Crystal	Symmetry	System	Theory	Remark	Result
WCo4NiSi9	R3m	-	PBEsol	-	density of states within about 0.4 eV of the Fermi energy 0.326 states/eV per atom
Ta4SeS11	Pm	-	HSE06+D3(BJ)	-	calculated band gap 0.4 eV
ZrNiIr	Imma	-	PET-OMat-S (machine-learned potential)	-	average volume per atom 15 A^3/atom
ZrIrPdAl	F-43m	(110) surface, 6.7 Å film	PBEsol	-	density of states within about 0.2 eV of the Fermi energy 0.570 states/eV per atom
VSnS3Se	Ima2	-	TM	doubtful: it includes the strain energy of another functional's geometry	ΔE_f -0.6 eV per atom
LaRh2Si2	I4/mmm	(100) surface, 6.1 Å film	PBEsol+DMFT	-	largest long-lived d-shell local moment in the paramagnetic state 0.057 Bohr magnetons; maximum equal-time d-shell moment 1.182 Bohr magnetons; quasiparticle mass renormalization 1.050
MoO2Cl2 (dichlorodioxomolybdenum(VI))	Cc	isolated sheet, 1L nanosheet	r2SCAN+rVV10	doubtful	m_h* (harmonic average over directions) 2.018 m_e
Zn6SSe5	Pmm2	substitutional Te impurity at the Se site (site 2 of 3), 1/10 substitution	optB86b-vdW	-	calculated widest DOS gap near the Fermi level E_F 1.091 eV; calculated HOMO-LUMO gap 1.091 eV
FeCoNiB3	Cm	neutral Ni vacancy (site 1 of 2), simulation box of 36 atoms	r2SCAN	-	avg. 1NN radial relaxation around the defect (+ outward, − inward) -0.014 Å; maximum host-atom displacement 0.059 Å
PtPd2Te4Se2	Cm	substitutional Cl impurity at the Se site (next to 3 Pd), 1/6 substitution	HSE06	doubtful: it includes the strain energy of another functional's geometry	substitutional energy -0.2 eV
Hf4MnRh3(110) slab	P4/mmm	4.5 Å thin film	PBEsol	-	surface energy per unit area 1.9 J m⁻²
Si2AsNO	P2_1	-	HSE06+BSE	-	E_b (lowest direct exciton) 0.505 eV; optical reflectivity at a wavelength of 589 nm 19.92 %; n at 589 nm 2.612